At the r2SCAN meta-GGA level, monoclinic GaGeSi₂N₅ (P2₁/m) shows a net spin moment of 0.00 μB per atom.